Nb5Ru (space group P4/mmm), uniaxial [100] strain of -0.8%
functional: HSE
remark: without LO-TO splitting
top zone-centre optical mode: 253 cm⁻¹

PdSiTe (space group F-43m)
functional: HSE
remark: without LO-TO splitting
top zone-centre optical mode: 143 cm⁻¹